First-principles data

According to r²SCAN, Y3Mg5 [Cmmm, #65] has a magnetic moment per atom of 0.00 Bohr magnetons per atom.
At the AMSET without the carriers' screening of phonons (r2SCAN's bands fitted to HSE06's, with spin-orbit coupling) level, KNbSe2 [P6_3/mmc, #194] shows a relative contribution of polar optical phonons to hole scattering in the pure crystal at 600 K of 93 %, a p-type power factor anisotropy at 600 K (AMSET, best-axis peak over worst-axis value at the same doping) of 7.0, a peak thermoelectric power factor (PF) for holes along the most favorable axis calculated with AMSET at 600 K of 39.1 μW/(cm K²), a σ (p = 10¹⁹ cm⁻³, 600 K, AMSET) of 77 S/cm and an AMSET-calculated mobility at 600 K for a hole concentration of 10¹⁹ cm⁻³ of 48 cm² V⁻¹ s⁻¹.
According to r2SCAN+rVV10, Ca2MnS3 [Pnma] has a bulk modulus of 57 GPa.
According to Boltzmann equation in r2SCAN, CuAlSeS [I2_12_12_1, #24] has a fraction of the phonon thermal conductivity carried by interband tunneling at 300 K (r2SCAN BTE) of 2.39 %, a lattice thermal conductivity anisotropy ratio κ_max/κ_min at 300 K (BTE, r2SCAN) of 1.04, a 300 K lattice thermal conductivity (LTC) in the lowest-κ direction from r2SCAN Boltzmann transport calculations of 5.00 W/m·K, a mean fractional phonon linewidth at T = 300 K from r²SCAN Boltzmann transport calculations of 2.73 % and a mean κ_lat at T = 300 K obtained by solving the phonon Boltzmann equation with r2SCAN force constants of 5.10 W/m·K.
According to r2SCAN+rVV10, orthorhombic perovskite CaTiO3 has a crystal density of 4.09 g/cm3, an energy above the convex hull of competing phases of -40 meV atom⁻¹ and a cohesive energy per atom of 6.64 eV/atom. As measured, it has a density of 4.02 g/cm³ (ceramic, fired body).
At the Meep, on r2SCAN level, Heusler Co2MnGa [Fm-3m, #225] shows a wire grid polarizer contrast ratio at 365 nm of 32.9 dB and a transmittance of the wire-grid polariser at a wavelength of 365 nm of 71 %.
According to DFT-LDA, the (041) surface of ScSe5 [Cmcm] (remark: perhaps lowered by a distortion) has a surface formation energy of 0.17 J m-2.
According to r²SCAN, MnAl12 [Im-3] has a largest atomic magnetic moment of 2.10 Bohr magnetons, a saturation magnetic polarisation J_s of 0.00 T and a magnitude of the spin polarization at the Fermi level of 0.00 %.
According to r2SCAN+rVV10, Cu2MgSiSe3S [Cm, #8] has a crystal density of 4.48 g/cm3, an energy above the convex hull of competing phases of 26 meV atom⁻¹ and a cohesive energy per atom of 3.94 eV/atom.
At the r²SCAN level, Y2In2S [R-3m, #166] shows a bandwidth of hyperbolic dispersion of 0.00 eV, a C* of 9, a lightness index L* of 78, a red–green coordinate a* of 0.00, a b* (yellowness/blueness) of 9 and a lowest of the three principal plasma energies of 3.34 eV.
According to r²SCAN, the (100) surface of SrPtZn [Pnma] has an E_vac − E_F of 2.27 eV.
At the r²SCAN level, Ca5Au2 [C2/c, #15] (nonmagnetic calculation) shows a crystal density of 4.45 g/cm3, a cohesive energy per atom of 3.04 eV/atom and a DOS at the Fermi level of 0.764 per eV per atom.